Calculated properties

## β-Si₃N₄ (P6₃/m, No. 176), P on the Si site complexed with C on the Si site (P_{Si}–C_{Si}), charge state -3, C1 symmetry
PBEsol at r2SCAN's lattice results
remark: the defect has a further local mode, which wasn't calculated; further local modes may be missing
length of the shortest P–N bond at the defect center: 1.540 angstrom
average distance between the defect C atom and 2 neighboring N atoms: 1.502 angstrom